Computed values

## AlBN2 (No. 8), neutral missing B atom (v_B), 32 atoms per supercell
rev-vdW-DF2 results
avg. 1NN radial relaxation around the defect (+ outward, − inward): 0.234 Å
maximum atomic displacement in the host lattice: 0.340 Å

## WZ aluminum arsenide, neutral antisite As on the Al sublattice (As_Al), 36 atoms per supercell
DFT (r2SCAN) results
avg. 1NN radial relaxation around the defect (+ outward, − inward): 0.137 Å
maximum atomic displacement in the host lattice: 0.140 Å

## ordered Ga0.5Al0.5As (No. 156), neutral antisite Al on the As sublattice (Al_As) (site 5 of 6), 36 atoms per supercell
DFT (PBEsol) results
avg. 1NN radial relaxation around the defect (+ outward, − inward): 0.048 Å
maximum atomic displacement in the host lattice: 0.162 Å

## Pb4AuPd3Na4 (No. 21), neutral missing Na atom (v_Na), 24 atoms per supercell
DFT (PBEsol) results
avg. 1NN radial relaxation around the defect (+ outward, − inward): -0.071 Å
maximum atomic displacement in the host lattice: 0.653 Å

## CdMg2PI2Cl (No. 123), neutral missing Cl atom (v_Cl), 28 atoms per supercell
DFT (PBE) results
avg. 1NN radial relaxation around the defect (+ outward, − inward): 0.349 Å
maximum atomic displacement in the host lattice: 0.349 Å

## HgZnTe2 (R3m), neutral Zn vacancy, 28-atom cell
DFT (PBEsol) results
avg. 1NN radial relaxation around the defect (+ outward, − inward): -0.149 Å
maximum atomic displacement in the host lattice: 0.357 Å

## Al2YLaO6 (No. 155), neutral antisite La on the Y sublattice (La_Y), 40 atoms per supercell
DFT (PBEsol) results
avg. 1NN radial relaxation around the defect (+ outward, − inward): 0.111 Å
maximum atomic displacement in the host lattice: 0.111 Å

## GaAl5N6 (No. 157), neutral missing N atom (v_N) (site 2 of 3), 36 atoms per supercell
DFT (PBEsol) results
avg. 1NN radial relaxation around the defect (+ outward, − inward): -0.027 Å
maximum atomic displacement in the host lattice: 0.047 Å

## L11 PdPt, neutral antisite Pd on the Pt sublattice (Pd_Pt), 32 atoms per supercell
DFT (PBEsol) results
avg. 1NN radial relaxation around the defect (+ outward, − inward): 0.001 Å
maximum atomic displacement in the host lattice: 0.003 Å

## clausthalite (lead(II) selenide), neutral missing Pb atom (v_Pb), 32 atoms per supercell
DFT (PBE) results
avg. 1NN radial relaxation around the defect (+ outward, − inward): 0.086 Å
maximum atomic displacement in the host lattice: 0.086 Å

## LaGdO3 (P3m1), neutral La-on-Gd antisite, under +1% of biaxial strain in the (0001) plane, 30-atom cell
DFT (PBE) results
avg. 1NN radial relaxation around the defect (+ outward, − inward): 0.058 Å
maximum atomic displacement in the host lattice: 0.064 Å

## Mg4GeSiO8 (No. 46), neutral missing Mg atom (v_Mg) (site 3 of 4), 28 atoms per supercell
DFT (PBE) results
avg. 1NN radial relaxation around the defect (+ outward, − inward): 0.147 Å
maximum atomic displacement in the host lattice: 0.213 Å

## SnGe3TeSe3 (No. 6), neutral missing Se atom (v_Se) (next to 3 Ge), 32 atoms per supercell
rVV10 results
avg. 1NN radial relaxation around the defect (+ outward, − inward): -0.420 Å
maximum atomic displacement in the host lattice: 0.642 Å

## TiZrBa2O6 (No. 25), neutral antisite Zr on the Ti sublattice (Zr_Ti), 40 atoms per supercell
DFT (PBEsol) results
avg. 1NN radial relaxation around the defect (+ outward, − inward): 0.097 Å
maximum atomic displacement in the host lattice: 0.140 Å

## NbW3S8 (Pmm2), neutral W vacancy (site 2 of 3), 24-atom cell
r2SCAN+D3(BJ) results
avg. 1NN radial relaxation around the defect (+ outward, − inward): 0.040 Å
maximum atomic displacement in the host lattice: 0.113 Å

## FeSi-type ruthenium monosilicide (No. 198), neutral antisite Si on the Ru sublattice (Si_Ru), 32 atoms per supercell
DFT (LDA) results
avg. 1NN radial relaxation around the defect (+ outward, − inward): -0.002 Å
maximum atomic displacement in the host lattice: 0.192 Å